Simulation summary

## Tc₂RuAl₂B₂ in No. 65, spin-orbit: if heavy
anisotropic Eliashberg theory in r2SCAN results
anisotropic Eliashberg Tc (r2SCAN, with any spin-orbit correction): 1.0 K

## SrNi₄Sn₂ in No. 140
r2SCAN+rVV10, from the optical spectrum results
ωp,intra: 3.43 eV

## CoNiCuGe2 in Pmma
r2SCAN, quasi-harmonic to first order results
direction-averaged linear expansion coefficient αL(300 K) computed with the r2SCAN functional: 12.6 10⁻⁶/K
r2SCAN average linear TEC in the range 300–1000 K: 13.2 10⁻⁶/K
thermodynamic Gruneisen parameter γth at room temperature from the r2SCAN meta-GGA: 1.87
(∂P/∂T)_V at room temperature (r2SCAN): 5.73 MPa/K

## Bi₂AsS₂ in No. 12
r2SCAN's bands fitted to HSE06's (with spin-orbit coupling) results
Eg used (HSE06+SOC): 0.12 eV